Simulation summary

Compound; Symmetry; Method; Remark; Alloy formation enthalpy from the Pm-3m parent compounds YbIn and GdIn [meV/atom]
Yb2GdIn3; P-3m1; mBEEF; doubtful: it includes the strain energy of another functional's geometry; 3.192